At the HSE06 hybrid DFT level, the (101) surface of La4YGa5 (P4/mmm) (3.6 Å film) shows a work function of 3.05 eV.